With r²SCAN+rVV10, we obtain for a top Zn atom (originally bonded to 3 O) carrying 1 hfac (the surface has 1 H on its O atoms) on bare wz-ZnO(10-10) (1.34 nm² cell) an atomic charge of Zn from Bader analysis of 1.37 e, a Q_Bader(ligands, total) of -0.81 e, an outward movement of the Zn atom of 0.41 Å, a minimum Zn-surface bond length of 1.93 Å and a number of unbroken bonds between the Zn atom and the surface of 3.